NH3 adsorbed on Mo(321) precovered with 10.8 F per nm², 1.11 nm² cell
functional: r²SCAN+rVV10//rev-vdW-DF2
remark: the same calculation in rev-vdW-DF2 missed its lab check on clean surfaces
E_ads (negative if bound): -0.87 eV
ΔΔE_ads vs. clean surface (positive = weaker binding): 0.42 eV

aqueous cleavage of the Si-O bond of Si(OH)2F-OH by HO2⁻ (keeping its O-O bond), 3 additional explicit water molecules, 1 M etchant, associative mechanism
functional: ωB97M-V/C-PCM//B3LYP-D4
remark: this method missed its lab check
free energy of the pre-reaction complex with respect to the isolated reactants at 25 °C: -26.7 kJ/mol
Gibbs free energy of the first transition state (Si-O bond formation) relative to the separated reactants at 25 °C: 0.3 kJ/mol
ΔGIM relative to the sum of the isolated reactants (adduct intermediate, T = 25 °C): -27.0 kJ/mol
free energy of the second transition state (Si–O bond breaking and hydrogen transfer) with respect to the isolated reactants at 25 °C: 29.0 kJ/mol
ΔG(separated reactants → product complex) at 25 °C: -9.9 kJ/mol